Simulation summary

Formula & Space group & Functional & Result \\
\hline
pyrochlore bismuth iridate & - & r²SCAN & lattice-mismatch strain on (001)-oriented cubic LaAlO₃ for the best match that retains its symmetry 3.7 %; lattice-mismatch strain on (001)-oriented cubic LaAlO₃ for the best simple match that retains its symmetry 3.7 %; epitaxial strain on cubic LaAlO₃(001) (best simple lattice match) 3.7 % \\
tetragonal Bi₂O₁₂Re₃ & I4/mmm & r²SCAN & lattice-mismatch strain on (001)-oriented cubic LaAlO₃ for the best match that retains its symmetry 0.70 %; MCIA with cubic LaAlO₃(001) (2% mismatch tolerance) 14 Å²; lattice-mismatch strain on (001)-oriented cubic LaAlO₃ for the best simple match that retains its symmetry 0.70 %; epitaxial strain on cubic LaAlO₃(001) (best simple lattice match) 0.7 % \\